{"formula": "Sn₅Se₅S(100) surface", "sg": "C2/m, #12", "case": "6.1 Å film", "xc": "r²SCAN+SOC", "calculated band gap Eg [eV]": 0.00}
{"formula": "AgCu₂Al", "sg": "P4mm, #99", "case": "neutral Ag-on-Cu antisite defect (8-fold site), 32-atom cell, from the pure elements", "xc": "PBEsol+D3(BJ)", "remark": "doubtful: it includes the strain energy of another functional's geometry", "E_form [eV]": 0.17}